ωB97M-V with measured sublimation enthalpies run on reaction Ir(EtCp)(chd)(g) + 39/4 O2(g) → Ir(s) + C6H6(g) + 7 CO2(g) + 11/2 H2O(g), chd: 1,3-cyclohexadiene (remark: this method missed its lab check) finished: enthalpy change of the reaction at 298 K = -42.55 eV